crystal; symmetry; theory; result
Ba5BeB2N6; I4/mmm; r2SCAN+rVV10; net spin moment 0.00 μB per atom
tetragonal MgTi3C2N2; I4/mmm, No. 139; r2SCAN; volume 9.9 Å³ per atom